DFT results

a-Ga2O3, Ga atom (neighbours O at 1.79, 1.85, 1.90 and 1.93 Å; nearest metal Ga at 2.71 Å; 3.42 Å from the defect) at an O vacancy (charge +2; the missing O was bonded to 3 Ga; nearest metals Ga at 1.8 Å, Ga at 2.2 Å, Ga at 2.4 Å, Ga at 2.4 Å and Ga at 3.2 Å) | DFT (r2SCAN) (remark: not checked against measurements; a learned potential made the glass; includes a lasting rearrangement of the glass; without the cell's charged background, about 0.2 eV higher per unit of positive charge; with the core hole its sign may differ) | initial-state Ga 1s binding-energy shift (relative to its element's mean in the defect-free film) 0.42 eV | initial-state Ga 1s binding-energy shift (relative to the same atom without the defect) 0.36 eV